First-principles data

[vdW-DF3-opt1] CsAgTeS3 in P21/c, monoclinic: calculated VBM–CBM gap = 1.56 eV; vs measured: CsAgTeS3 (β-KAgTeS3 type): band gap 2.4 eV
[SevenNet-l3i5 (machine-learned potential)] (001)-oriented Cs2CaF4 surface in I4/mmm, tetragonal, film 22.1 angstroms in thickness: specific surface energy = 0.14 J m⁻²
[PET-OMat-S (machine-learned potential)] PdCoNiAuIn6 in Pm, monoclinic: θ_D from the mean sound velocity = 234.7 K
[r2SCAN] NiCuGa4 in Fmmm, orthorhombic, Au substitutional on Ni (Au_Ni), on 1 of 4 sublattice sites: substitutional energy = 0.71 eV
[r2SCAN+SOC] RhPd4 in R-3m, rhombohedral: N(E) within ~0.4 eV of E_F = 1.617 states/eV per atom
[r2SCAN+SOC] hafnium diantimonide (HfSb2) in I4/mcm, tetragonal, (101) face, film 11.3 angstroms in thickness: work function Φ = 4.39 eV
[PBEsol] Pt5AlSn in P4/mmm, neutral Pt vacancy (11-fold site), 28-atom cell: N(E) within ~0.4 eV of E_F = 0.503 states/eV per atom
[r2SCAN] (001)-oriented LiCrGe2O6 surface in C2/c, monoclinic, film 5.1 angstroms in thickness: total magnetic moment per atom = 0.30 Bohr magnetons per atom